## CrGa₄ (space group Im3̄m, cubic)
HSE06 results
remark: doubtful
density of states within about 0.4 eV of the Fermi level: 0.096 states/eV per atom

## In₆As₂PSb₃ (space group C2/m, monoclinic)
PBEsol results
density of states within about 0.4 eV of the Fermi level: 0.474 states/eV per atom
highest zone-centre vibration of the computed cell: 214.7 cm⁻¹
energy of mixing from In2AsSb and In2PSb in the R-3m structure: 0.902 meV/atom

## Fe₃Co₂ (space group Fmmm, orthorhombic)
SOGGA results
density of states within about 0.4 eV of the Fermi level: 0.933 states/eV per atom
spin polarisation near the Fermi level: -39.75 %
largest spin moment on one atom: 2.537 μB

## YNi₂SiP (space group Fmm2, orthorhombic)
PBEsol results
density of states within about 0.4 eV of the Fermi level: 0.488 states/eV per atom